Calculated properties

PBEsol run on lanthanum fluoride molybdate (LaMoO4F) in C2/m, nitrogen atom occupying an oxygen lattice site (NO) (site 1 of 3), 1/16 substitution finished: total magnetic moment per cell = 1 μ_B, maximum spin magnetic moment on a single atom = 0.495 μ_B
r²SCAN run on CuRu2O6 in P42/mnm, neutral copper-on-ruthenium antisite (CuRu), 36-atom supercell finished: mean outward NN displacement Δr around the defect = 0.059 Å, maximum host-atom displacement = 0.123 Å
TM run on PtSn3S8 in R-3m, two-dimensional (2D) nanosheet, layer number N = 1 finished: VBM depth below vacuum = 6.53 eV
PBEsol run on HgAgSI(010) in P212121, 11.3 Å slab finished: E_surf = 0.12 J/m^2
r²SCAN run on Nb2WTi2C5 in R3m, tin atom occupying a niobium lattice site (SnNb) (site 2 of 2), 1/8 substitution finished: substitutional energy = 5.86 eV
r2SCAN+D3(BJ) run on In8Te3Se4S in P3m1, neutral tellurium vacancy (VTe) (site 3 of 3), 48-atom supercell, referenced to the pure elements finished: formation energy E_f = 1.83 eV
HSE06 run on YPdAs in P31m, neutral As vacancy (next to 3 Pd and 6 Y), 27-atom cell (remark: doubtful) finished: total magnetic moment per cell = 0.250 μ_B, maximum spin magnetic moment on a single atom = 0.016 μ_B
r²SCAN run on InSr3O in Pmma, neutral indium vacancy (VIn), 30-atom supercell finished: electronic density of states near the Fermi level (within about 0.4 eV) = 0.527 states/eV per atom
SG4 run on NiTaGe in Pnma finished: electronic density of states near the Fermi level (within about 0.4 eV) = 0.558 states/eV per atom
r2SCAN+rVV10 run on Ni7Nb2 in C2/m finished: electronic density of states near the Fermi level (within about 0.2 eV) = 0.724 states/eV per atom
HSE06 run on Zr2Ge3SiN8 in R3m, antimony atom occupying a silicon lattice site (SbSi), 1/4 substitution finished: calculated largest eigenvalue gap in the neighborhood of the Fermi level = 0.656 eV, calculated energy of the lowest unoccupied state relative to the highest occupied state = 0.579 eV, total magnetic moment per cell = 1 μ_B, maximum spin magnetic moment on a single atom = 0.287 μ_B
HSE06 run on PbLa(001) in I41/amd, 16.6 Å slab finished: calculated VBM–CBM gap = 0.00 eV
HSE06 run on NaSeAsS in Cc, neutral arsenic vacancy (VAs), 32-atom supercell finished: maximum host-atom displacement = 1.428 Å
PBEsol run on V6IrAu in Pm-3, neutral Ir-on-Au antisite, 32-atom cell finished: electronic density of states near the Fermi level (within about 0.4 eV) = 1.014 states/eV per atom
LDA run on rutile-type iridium(IV) oxide(100), 9.0 Å slab (remark: doubtful: the cells may differ in a second way, such as a distortion that only some of them made, so their differences needn't come from the stated change) finished: workfunction = 6.63 eV
PBEsol run on ordered Ga0.5Al0.5P(11-20) in R-3m, 7.7 Å slab finished: CBM depth below vacuum = 4.35 eV
r²SCAN run on Sn2Ge5 in P-1 finished: electronic density of states near the Fermi level (within about 0.4 eV) = 0.055 states/eV per atom
r²SCAN run on ZnNi4U in F-43m finished: electronic density of states near the Fermi level (within about 0.4 eV) = 1.253 states/eV per atom
r²SCAN run on cubic TiS2 in Fd-3m, Rh substituting for Ti, 1 in 16 finished: lattice constant a = 9.783 Å, average distance from the dopant site to its 6 nearest neighbors = 2.414 Å, ΔV_atom/V_atom = -0.831 %
LDA run on ZnCd2Mg2S3Se2 in Cm (remark: doubtful) finished: directionally averaged hole effective mass (harmonic mean) = 0.383 m0
r2SCAN+rVV10 run on Ir3Rh in I4/mmm, (100) surface, 9.5 Å film finished: E_surf = 3.49 J/m^2
r2SCAN+SOC run on InAuMg2 in P4/mmm, lead atom occupying an indium lattice site (PbIn), 1/8 substitution finished: electronic density of states near the Fermi level (within about 0.4 eV) = 0.329 states/eV per atom
PBEsol run on GaCoTi2(110) in P4/mmm, 9.8 Å slab finished: workfunction = 4.23 eV
PBEsol run on ordered CdSe0.8Te0.2 in I-4 (remark: without LO-TO splitting) finished: ω_max(Γ) = 189 cm-1